1. RhCo<sub>2</sub>CsCl<sub>8</sub> in #148: r2SCAN+U+rVV10 electron effective mass in the ab plane 13 m_e, m<sub>e</sub>*[001] 17 m_e